Computed values

## cubic manganese iron silicide (Mn3Fe8Si5) in Pm-3m
PBEsol results
net magnetic moment μ: 0.6 μB per atom

## rhombohedral titanium vanadium carbide (TiVC) in R3m
PET-OMAD-S (machine-learned potential) results
C44: 25.66 GPa
Poisson's ratio from the Hill-averaged bulk and shear moduli: 0.373
polycrystalline longitudinal elastic wave velocity vl: 6.752 km/s
isotropic aggregate VS: 3.040 km/s
Debye temperature from elastic constants: 450.2 K

## tetragonal La-Pd-Zn compound La4PdZn in P4/mcc, (101)-oriented surface, 7.0 Å thick
PET-OMAD-S (machine-learned potential) results
specific surface energy: 0.6 J m⁻²

## TiSn2 in Fddd, (010) surface, 7.3 Å film
PET-OMAD-S (machine-learned potential) results
specific surface energy: 1.1 J m⁻²

## tetragonal Mg-Sc-In compound MgSc3In2 in P4/mmm, (110)-oriented surface, 5.0 Å thick
LDA results
calculated Eg: 0.0 eV

## monoclinic W4SiSe7 in C2/m, middle pair
r²SCAN results
remark: doubtful: it includes the strain energy of another functional's geometry
pair interaction energy E_int (negative values indicate attraction): -0.316 eV

## Fr2RuF6 in P-3m1, neutral Ru interstitial, 27-atom cell
r²SCAN+rVV10 results
N(E) within ~0.4 eV of EF: 0.309 states/eV per atom
spin polarization ratio near the Fermi energy: -58.63 %
total spin moment per cell: 4.05 μB
max. atomic spin moment ms: 1.207 μB

## matlockite-type BaFCl in P4/nmm, (100) surface, 4.4 Å film
PBEsol results
specific surface energy: 0.4 J m⁻²

## trigonal yttrium zinc gallium germanide (Y3ZnGa3Ge2) in P31m, O_i^× defect, supercell size: 27 atoms
r²SCAN results
largest displacement magnitude among host-lattice atoms: 0.329 Å

## low-pressure Mg3BN3, Ge_B defect, 1 in every 8 substituted
r²SCAN results
total spin moment per cell: 1 μB
max. atomic spin moment ms: 0.192 μB

## rhombohedral SnGe12Si in R3m, v_Ge^× defect (site 9 of 12), supercell size: 42 atoms
r²SCAN results
mean outward NN displacement Δr around the defect: -0.314 Å
largest displacement magnitude among host-lattice atoms: 0.356 Å

## tetragonal Nb-Rh-Al compound NbRh2Al3 in P4/mmm, (110)-oriented surface, 10.4 Å thick
MS-PBEl results
remark: doubtful: it includes the strain energy of another functional's geometry
specific surface energy: 2.1 J m⁻²

## InGaS3 in P61, Cd substituting for In, 1 in 6
r²SCAN results
ΔE_sub: 1.5 eV

## orthorhombic Pt-Ni-Zn compound Pt6Ni5Zn in Immm, (001)-oriented surface, 5.7 Å thick
PBEsol+DMFT results
calculated Eg: 0.0 eV

## monoclinic Al3InPSb3 in Pm
LDA results
remark: doubtful: the gap is so narrow that the bands may be crossed or inverted
calculated Eg: 0.1 eV

## TaNb3Ru5Co in Cm
HSE06 results
N(E) within ~0.4 eV of EF: 0.323 states/eV per atom